Relaxed structures from a DFT study of RuCl4 adsorbed on Ru(0001) precovered with 5.9 Cl per nm²

They can include metastable forms and reference structures, such as a clean host or a free molecule. Learned potentials proposed many of the starting structures, and made any amorphous part.

A slab (Cl10Ru65), relaxed in rev-vdW-DF2 with the first 32 atoms held:
75
Lattice="10.8425 0 0 -5.4212 9.3898 0 0 0 22.5" pbc="T T F"
Ru 0 1.565 6
Ru 2.711 1.565 6
Ru 5.421 1.565 6
Ru 8.132 1.565 6
Ru -1.355 3.912 6
Ru 1.355 3.912 6
Ru 4.066 3.912 6
Ru 6.777 3.912 6
Ru -2.711 6.26 6
Ru 0 6.26 6
Ru 2.711 6.26 6
Ru 5.421 6.26 6
Ru -4.066 8.607 6
Ru -1.355 8.607 6
Ru 1.355 8.607 6
Ru 4.066 8.607 6
Ru 1.355 0.783 8.138
Ru 4.066 0.783 8.138
Ru 6.777 0.783 8.138
Ru 9.487 0.783 8.138
Ru 0 3.13 8.138
Ru 2.711 3.13 8.138
Ru 5.421 3.13 8.138
Ru 8.132 3.13 8.138
Ru -1.355 5.477 8.138
Ru 1.355 5.477 8.138
Ru 4.066 5.477 8.138
Ru 6.777 5.477 8.138
Ru -2.711 7.825 8.138
Ru 0 7.825 8.138
Ru 2.711 7.825 8.138
Ru 5.421 7.825 8.138
Ru 0.009 1.562 10.28
Ru 2.715 1.566 10.292
Ru 5.422 1.57 10.276
Ru 8.136 1.571 10.266
Ru -1.358 3.892 10.277
Ru 1.361 3.917 10.269
Ru 4.066 3.898 10.284
Ru 6.776 3.912 10.263
Ru -2.712 6.262 10.266
Ru 0.006 6.264 10.257
Ru 2.708 6.264 10.287
Ru 5.427 6.268 10.255
Ru -4.062 8.608 10.267
Ru -1.344 8.605 10.291
Ru 1.355 8.6 10.268
Ru 4.076 8.595 10.257
Ru 4.059 0.777 12.334
Ru 6.755 0.754 12.301
Ru 9.476 0.784 12.294
Ru 0.012 3.129 12.339
Ru 5.423 3.134 12.349
Ru -1.334 5.501 12.296
Ru 1.353 5.489 12.324
Ru 4.085 5.499 12.342
Ru 6.797 5.465 12.295
Ru -2.732 7.794 12.338
Ru 2.727 7.854 12.337
Ru 1.346 0.763 12.36
Ru 2.717 3.132 12.374
Ru 8.127 3.118 12.36
Ru 0.017 7.798 12.375
Ru 5.429 7.824 12.353
Cl 9.425 2.273 14.266
Cl 4.006 2.401 14.314
Cl 1.406 3.933 14.285
Cl 6.847 3.998 14.268
Cl 0.276 9.371 14.318
Cl -0.413 6.282 14.369
Cl 4.35 5.721 14.747
Cl -3.23 7.181 14.692
Ru 5.379 7.859 14.666
Cl 3.126 8.505 14.688
Cl 1.066 0.581 14.757

A slab (Cl10Ru65), relaxed in rev-vdW-DF2 with the first 32 atoms held:
75
Lattice="10.8425 0 0 -5.4212 9.3898 0 0 0 22.5" pbc="T T F"
Ru 0 1.565 6
Ru 2.711 1.565 6
Ru 5.421 1.565 6
Ru 8.132 1.565 6
Ru -1.355 3.912 6
Ru 1.355 3.912 6
Ru 4.066 3.912 6
Ru 6.777 3.912 6
Ru -2.711 6.26 6
Ru 0 6.26 6
Ru 2.711 6.26 6
Ru 5.421 6.26 6
Ru -4.066 8.607 6
Ru -1.355 8.607 6
Ru 1.355 8.607 6
Ru 4.066 8.607 6
Ru 1.355 0.783 8.138
Ru 4.066 0.783 8.138
Ru 6.777 0.783 8.138
Ru 9.487 0.783 8.138
Ru 0 3.13 8.138
Ru 2.711 3.13 8.138
Ru 5.421 3.13 8.138
Ru 8.132 3.13 8.138
Ru -1.355 5.477 8.138
Ru 1.355 5.477 8.138
Ru 4.066 5.477 8.138
Ru 6.777 5.477 8.138
Ru -2.711 7.825 8.138
Ru 0 7.825 8.138
Ru 2.711 7.825 8.138
Ru 5.421 7.825 8.138
Ru -1.357 8.613 10.243
Ru 8.118 1.544 10.286
Ru 0.011 1.562 10.255
Ru 2.714 1.58 10.268
Ru 5.435 1.559 10.29
Ru -1.349 3.913 10.261
Ru 1.373 3.911 10.266
Ru 4.063 3.909 10.273
Ru 6.774 3.908 10.281
Ru -2.719 6.248 10.264
Ru 0.012 6.251 10.256
Ru 2.708 6.269 10.29
Ru 5.416 6.25 10.279
Ru -4.068 8.594 10.266
Ru 1.359 8.602 10.279
Ru 4.053 8.594 10.29
Ru 1.358 0.743 12.309
Ru 4.054 0.762 12.319
Ru 9.507 0.814 12.307
Ru -0.011 3.126 12.292
Ru 2.683 3.104 12.343
Ru 5.401 3.145 12.328
Ru 8.167 3.11 12.306
Ru -1.375 5.493 12.296
Ru 1.328 5.481 12.341
Ru 4.067 5.457 12.32
Ru -2.67 7.827 12.294
Ru -0.028 7.799 12.291
Ru 5.455 7.853 12.323
Ru 6.755 0.803 12.42
Ru 6.794 5.472 12.383
Ru 2.754 7.811 12.427
Cl -1.267 2.407 14.249
Cl 5.182 4.629 14.294
Cl -2.533 5.669 14.383
Cl -4.613 8.897 14.365
Cl -1.372 8.867 14.431
Cl 2.417 2.731 14.601
Ru 1.004 8.283 14.588
Cl 6.655 1.222 14.749
Cl 0.959 5.846 14.651
Cl 3.271 7.943 14.743
Cl 0.602 8.095 16.858

A slab (Cl10Ru65), relaxed in rev-vdW-DF2 with the first 32 atoms held:
75
Lattice="10.8425 0 0 -5.4212 9.3898 0 0 0 22.5" pbc="T T F"
Ru 0 1.565 6
Ru 2.711 1.565 6
Ru 5.421 1.565 6
Ru 8.132 1.565 6
Ru -1.355 3.912 6
Ru 1.355 3.912 6
Ru 4.066 3.912 6
Ru 6.777 3.912 6
Ru -2.711 6.26 6
Ru 0 6.26 6
Ru 2.711 6.26 6
Ru 5.421 6.26 6
Ru -4.066 8.607 6
Ru -1.355 8.607 6
Ru 1.355 8.607 6
Ru 4.066 8.607 6
Ru 1.355 0.783 8.138
Ru 4.066 0.783 8.138
Ru 6.777 0.783 8.138
Ru 9.487 0.783 8.138
Ru 0 3.13 8.138
Ru 2.711 3.13 8.138
Ru 5.421 3.13 8.138
Ru 8.132 3.13 8.138
Ru -1.355 5.477 8.138
Ru 1.355 5.477 8.138
Ru 4.066 5.477 8.138
Ru 6.777 5.477 8.138
Ru -2.711 7.825 8.138
Ru 0 7.825 8.138
Ru 2.711 7.825 8.138
Ru 5.421 7.825 8.138
Ru 0.007 1.555 10.265
Ru 2.717 1.571 10.258
Ru 5.436 1.573 10.274
Ru 8.13 1.556 10.273
Ru -1.357 3.924 10.282
Ru 1.368 3.914 10.258
Ru 4.08 3.912 10.274
Ru 6.77 3.91 10.27
Ru 0.003 6.249 10.274
Ru -2.716 6.251 10.264
Ru 2.726 6.268 10.268
Ru 5.413 6.261 10.275
Ru -4.067 8.598 10.278
Ru -1.359 8.596 10.255
Ru 1.369 8.595 10.257
Ru 4.059 8.591 10.272
Ru 6.81 0.741 12.348
Ru 1.4 0.812 12.32
Ru 4.081 0.758 12.297
Ru 9.493 0.803 12.3
Ru -0.003 3.114 12.297
Ru 2.711 3.095 12.312
Ru 8.133 3.109 12.314
Ru 1.339 5.468 12.3
Ru 4.072 5.465 12.346
Ru 6.788 5.478 12.308
Ru -2.685 7.836 12.317
Ru -0.021 7.834 12.306
Ru 5.43 7.853 12.349
Ru 5.43 3.113 12.359
Ru -1.365 5.49 12.43
Ru 2.662 7.785 12.433
Cl 9.451 2.342 14.245
Cl 0.207 5.162 14.34
Cl -1.332 8.605 14.261
Cl 2.011 2.023 14.368
Cl -3.047 5.553 14.419
Cl 5.431 2.929 14.648
Cl 7.174 0.388 14.702
Cl 3.896 5.568 14.713
Ru 3.051 7.766 14.718
Cl 5.292 8.474 14.677
Cl 1.602 7.149 16.325

A slab (Cl10Ru65), relaxed in rev-vdW-DF2 with the first 32 atoms held:
75
Lattice="10.8425 0 0 -5.4212 9.3898 0 0 0 22.5" pbc="T T F"
Ru 0 1.565 6
Ru 2.711 1.565 6
Ru 5.421 1.565 6
Ru 8.132 1.565 6
Ru -1.355 3.912 6
Ru 1.355 3.912 6
Ru 4.066 3.912 6
Ru 6.777 3.912 6
Ru -2.711 6.26 6
Ru 0 6.26 6
Ru 2.711 6.26 6
Ru 5.421 6.26 6
Ru -4.066 8.607 6
Ru -1.355 8.607 6
Ru 1.355 8.607 6
Ru 4.066 8.607 6
Ru 1.355 0.783 8.138
Ru 4.066 0.783 8.138
Ru 6.777 0.783 8.138
Ru 9.487 0.783 8.138
Ru 0 3.13 8.138
Ru 2.711 3.13 8.138
Ru 5.421 3.13 8.138
Ru 8.132 3.13 8.138
Ru -1.355 5.477 8.138
Ru 1.355 5.477 8.138
Ru 4.066 5.477 8.138
Ru 6.777 5.477 8.138
Ru -2.711 7.825 8.138
Ru 0 7.825 8.138
Ru 2.711 7.825 8.138
Ru 5.421 7.825 8.138
Ru -0.004 6.263 10.25
Ru 0.007 1.568 10.286
Ru 2.711 1.569 10.295
Ru 5.422 1.564 10.289
Ru 8.14 1.566 10.285
Ru -1.349 3.909 10.268
Ru 1.36 3.897 10.289
Ru 4.062 3.916 10.258
Ru 6.781 3.901 10.283
Ru -2.711 6.261 10.273
Ru 2.71 6.266 10.273
Ru 5.427 6.251 10.254
Ru -4.058 8.597 10.271
Ru -1.355 8.61 10.266
Ru 1.352 8.602 10.254
Ru 4.071 8.601 10.262
Ru 1.363 0.75 12.338
Ru 9.519 0.736 12.324
Ru 6.787 0.775 12.314
Ru 5.404 3.144 12.341
Ru -1.374 5.469 12.299
Ru 1.336 5.515 12.341
Ru 4.058 5.497 12.295
Ru -2.688 7.796 12.346
Ru -0.005 7.831 12.327
Ru 5.408 7.817 12.297
Ru 2.709 7.852 12.324
Ru 4.074 0.777 12.365
Ru 0.002 3.131 12.371
Ru 8.141 3.12 12.362
Ru 2.716 3.151 12.374
Ru 6.745 5.498 12.354
Cl 6.811 2.321 14.247
Cl 1.408 2.382 14.316
Cl -1.388 4.002 14.26
Cl 3.957 4.136 14.264
Cl 5.357 9.091 14.306
Ru 0.096 8.003 14.645
Cl 2.373 8.612 14.65
Cl 6.483 5.587 14.658
Cl 1.062 5.836 14.738
Cl -2.103 7.305 14.671
Cl 4.345 0.7 14.773

A slab (Cl10Ru65), relaxed in rev-vdW-DF2 with the first 32 atoms held:
75
Lattice="10.8425 0 0 -5.4212 9.3898 0 0 0 22.5" pbc="T T F"
Ru 0 1.565 6
Ru 2.711 1.565 6
Ru 5.421 1.565 6
Ru 8.132 1.565 6
Ru -1.355 3.912 6
Ru 1.355 3.912 6
Ru 4.066 3.912 6
Ru 6.777 3.912 6
Ru -2.711 6.26 6
Ru 0 6.26 6
Ru 2.711 6.26 6
Ru 5.421 6.26 6
Ru -4.066 8.607 6
Ru -1.355 8.607 6
Ru 1.355 8.607 6
Ru 4.066 8.607 6
Ru 1.355 0.783 8.138
Ru 4.066 0.783 8.138
Ru 6.777 0.783 8.138
Ru 9.487 0.783 8.138
Ru 0 3.13 8.138
Ru 2.711 3.13 8.138
Ru 5.421 3.13 8.138
Ru 8.132 3.13 8.138
Ru -1.355 5.477 8.138
Ru 1.355 5.477 8.138
Ru 4.066 5.477 8.138
Ru 6.777 5.477 8.138
Ru -2.711 7.825 8.138
Ru 0 7.825 8.138
Ru 2.711 7.825 8.138
Ru 5.421 7.825 8.138
Ru 0.007 1.555 10.265
Ru 2.717 1.571 10.258
Ru 5.436 1.573 10.274
Ru 8.13 1.556 10.273
Ru -1.357 3.924 10.282
Ru 1.368 3.914 10.258
Ru 4.08 3.912 10.274
Ru 6.77 3.91 10.27
Ru 0.004 6.249 10.274
Ru -2.716 6.25 10.264
Ru 2.727 6.269 10.268
Ru 5.413 6.26 10.275
Ru -4.067 8.598 10.278
Ru -1.359 8.595 10.254
Ru 1.369 8.595 10.257
Ru 4.059 8.591 10.271
Ru 6.81 0.741 12.348
Ru 1.4 0.812 12.32
Ru 4.082 0.758 12.297
Ru 9.493 0.802 12.3
Ru -0.003 3.114 12.297
Ru 2.711 3.095 12.312
Ru 8.133 3.108 12.314
Ru 1.339 5.468 12.3
Ru 4.072 5.465 12.346
Ru 6.788 5.478 12.308
Ru -2.685 7.836 12.317
Ru -0.021 7.834 12.306
Ru 5.43 7.853 12.349
Ru 5.43 3.113 12.359
Ru -1.364 5.49 12.431
Ru 2.662 7.785 12.433
Cl 9.453 2.342 14.245
Cl 0.208 5.166 14.341
Cl -1.335 8.604 14.261
Cl 2.01 2.023 14.368
Cl -3.045 5.548 14.419
Cl 5.43 2.928 14.648
Cl 7.174 0.388 14.702
Cl 3.897 5.568 14.713
Ru 3.052 7.767 14.718
Cl 5.293 8.473 14.676
Cl 1.606 7.152 16.33
